## quartz (silicon(IV) oxide) [P3₂21], scandium substituting for silicon (ScSi)
HSE06 results
off-centre displacement of the Sc atom at charge +3: 2.22 angstrom

## O(2×2)/Ru(0001) surface with hcp-site O at 1/4 ML coverage, Si atom (bonded to 2 F, and to O and Ru of the surface) of intact adsorbed SiF2, coverage 0.99 per nm²
r²SCAN+rVV10 results
remark: a bond of the surface opens
bond distance R(Si–F): 1.59 angstrom
adsorbate–surface Si–O bond length: 1.67 angstrom
adsorbate–surface Si–Ru bond length: 2.39 angstrom
height above the topmost non-hydrogen atom of the adsorbate-free surface: 0.9 angstrom